Calculated properties

Pt6GaPb [P4/mmm] by LAK -> D(E) averaged from about 0.2 eV below to about 0.2 eV above E$_F$ 0.481 states/eV per atom
CrNbVN$_3$ [P$\bar{6}$2m, no. 189] by revPBE (remark: doubtful: it includes the strain energy of another functional's geometry) -> enthalpy of formation -0.97 eV per atom
NbS2 [I41/amd] by DFT (PBE) -> volume per atom 19.4 Å³/atom
half-Heusler ZrNiSn, biaxially strained by +2% in the (001) plane, cell otherwise fixed by PET-MAD-S 1.6 (machine-learned potential) (remark: without LO-TO splitting) -> highest Γ-point phonon frequency 207 cm-1
BP [P$\bar{6}$m2, no. 187], (0001) in-plane biaxial strain of +1% by DFT-LDA -> CBM effective mass 0.31 m₀ [experiment: unstrained BP (zincblende, F-43m): electron mass 0.67 m_e (300 K)]
Fe$_4$As [P$\bar{4}$3m, no. 215] by DFT (r2SCAN) -> magnetization M 2.22 μ_B/atom
WN$_2$ [Fd$\bar{3}$m, no. 227], uniaxial strain ∥ [001]: +4.5% by DFT (PBE) -> ΔE vs. the undeformed cell 9.395 meV per atom, stress along the uniaxial loading direction (positive for tension) 2.697 GPa
Mo$_2$SSe$_2$Te [P3m1, no. 156], at a pressure of 2 GPa by PBE+D3(BJ) (remark: without LO-TO splitting) -> highest Γ-point phonon frequency 430 cm-1
Mg$_3$SnSi$_2$N$_6$ [P31m, no. 157], (11$\bar{2}$0) in-plane biaxial strain of -1% by PBE+D3 -> calculated min. direct gap 0.396 eV
perovskite SrSnO$_3$ [Pnma, no. 62] by DFT-LDA (remark: doubtful: it includes the strain energy of another functional's geometry) -> enthalpy of formation -2.62 eV per atom
SiGe [P3m1], on the lattice of SiSn by vdW-DF2 (remark: doubtful) -> D(E) averaged from about 0.2 eV below to about 0.2 eV above E$_F$ 0.122 states/eV per atom
Co$_3$NiCu$_3$Zn [P$\bar{6}$m2, no. 187], at a pressure of 6 GPa by DFT (PBEsol) -> calculated E$_{gap}$ 0.00 eV